Computed values

[optB86b-vdW] MgTiRh4Zn2 [I-4m2] (remark: doubtful: it includes the strain energy of another functional's geometry): formation energy = -0.60 eV per atom
[r2SCAN+rVV10] HfZrSeS5 [Pm] (remark: doubtful: it includes the strain energy of another functional's geometry): formation energy = -1.46 eV per atom
[optPBE-vdW] Ca3YNP2 [Immm]: formation energy = -1.36 eV per atom
[SevenNet-l3i5 (machine-learned potential)] TiW2Mn [P4/nmm]: formation energy = -0.19 eV per atom
[PBEsol] MoMnIr2 [P4/mmm]: formation energy = -0.27 eV per atom
[PET-OMat-S (machine-learned potential)] LiAlS2 [I-42d]: formation energy = -1.30 eV per atom
[PBEsol] Pd2AuCoSn4 [P-3m1]: formation energy = -0.34 eV per atom
[MACE-MPA-0+D3(BJ) (machine-learned potential)] In7GaSb5As3 [P3m1]: formation energy = -0.07 eV per atom